Calculated properties

wurtzite AlN, Al-site Ni (Ni_Al), charge +1, spin 1, about C3v symmetry, nucleus: Al with 4 N at 1.87 to 1.94 Å, 3.13 Å from the atom with the most spin, mean of 3 alike by hybrid DFT (HSE06) (remark: may be spin-contaminated; the isotropic part lacks core polarization) -> isotropic hyperfine parameter a for ²⁷Al 7.51 MHz, ²⁷Al dipolar hyperfine coupling b (A∥ = a_iso + 2b) 0.52 MHz